[r²SCAN+D3(BJ)] ordered In0.75Ga0.25Se0.75S0.25 (P3m1, #156), -1% equibiaxial strain in (0001): strain normal to the (0001) plane = 0.618 %